Within optB88-vdW//rev-vdW-DF2, the reaction RhCp(CO)2* → RhCp(CO)* + CO* on Rh(211) (remark: the same calculation in rev-vdW-DF2 missed its lab check; a bond is so stretched that an adsorbate may be little more than its pieces; the path may not begin at the reactant's pose; it probably has a faster way to split) is found to have an activation energy (E_a) relative to the adsorbed reactant state of 0.16 eV.
Within r2SCAN+rVV10, the etch step (*Ge)Ge(OH)3 + HCl(g) → *GeH + GeCl(OH)3(g) (HCl breaking the last Ge-Ge back bond) on (111) surface of germanium with every outermost atom terminated by a single hydrogen atom (cell area 1.25 nm²) is found to have a Ge-Cl distance at the transition state (a bond that the reaction forms) of 2.82 Å, a Ge-H distance at the transition state (a bond that the reaction forms) of 1.83 Å, a scissile Cl–H bond length in the transition structure of 1.87 Å, a TS bond distance of the Ge–Ge bond cleaved in the reaction of 2.78 Å and a TS imag. freq. (lower limit) of 590 cm⁻¹.
Within DFT (r2SCAN), a germanium–hydrogen defect pair (Ge_Y–Hᵢ) in cubic yttrium oxide (Ia3̄) (charge 0, on the Y site with 6 O at 2.28 Å, atom: O with 1 H at 1.00 Å and 3 Y at 2.27 to 2.39 Å, 1.0 Å from the defect) is found to have a net Bader charge on O in the ground state of -1.40 e and a Bader charge difference Δq of O (defective minus pristine crystal) of 0.07 e.
gaseous CF3NO (name: trifluoronitrosomethane) was studied in G0W0@ωB97X-D3(BJ)//ωB97X-D3(BJ) (remark: not checked against measurements), where its binding energy of occupied level 6 counted down from the HOMO, degenerate levels counted once equals 20.5 eV, its binding energy of occupied level 7 counted down from the HOMO, degenerate levels counted once equals 21.5 eV, its binding energy of occupied level 8 counted down from the HOMO, degenerate levels counted once equals 23.4 eV, its binding energy of occupied level 9 counted down from the HOMO, degenerate levels counted once equals 26.4 eV, its binding energy of occupied level 10 counted down from the HOMO, degenerate levels counted once equals 37.0 eV and its binding energy of occupied level 11 counted down from the HOMO, degenerate levels counted once equals 39.2 eV.
gaseous MoCp2Cl2 (name: dichlorobis(cyclopentadienyl)molybdenum) was studied in binary-encounter-Bethe (BEB) theory on G0W0 levels//ωB97X-D3(BJ) (remark: not checked against measurements), where its peak electron-impact TICS equals 38.1 Å² and its electron energy at which the ionization cross section peaks equals 68 eV.
a Ge dangling bond (backed by three O) near the interface of GeO2 on Ge(111) (5.9 Å into the amorphous GeO2 from interface 2) was studied in TASK (remark: one site in one model; the same calculation in HSE06 missed its lab check), where its 0/-1 trap level above the germanium valence band edge equals 0.38 eV.
Within DFT (r2SCAN), an O atom (bonded to 2 Ga and 2 Zn; 2.71 Å from the defect) at interstitial H (charge -1; as H on metal; nearest metals Zn at 1.7 Å, Ga at 2.0 Å, Zn at 2.0 Å, Ga at 3.1 Å and Zn at 3.2 Å) in amorphous In-Ga-Zn oxide (In:Ga:Zn = 2:1:2) (remark: not checked against measurements; a learned potential made the glass; usually not the lowest form at this charge; without the cell's charged background, about 0.2 eV higher per unit of positive charge; with the core hole its sign may differ) is found to have an O 1s BE shift (initial state only) vs. mean O BE of the defect-free film of 0.41 eV and a defect-induced initial-state shift in the O 1s binding energy of the same atom of -0.06 eV.
Within PBEsol on HSE06 geometries, a nitrogen–zinc defect pair (N_O–Zn_Al) in alpha-alumina (charge -1, spin 1/2, about C1 symmetry, nucleus: Al with 1 N at 1.86 Å and 5 O at 1.86 to 2.01 Å, 1.86 Å from the atom with the most spin) (remark: the isotropic part lacks core polarization) is found to have an isotropic hyperfine parameter a for ²⁷Al of -28.3 MHz and a ²⁷Al anisotropic hyperfine constant b (A∥ = a + 2b) of 0.99 MHz.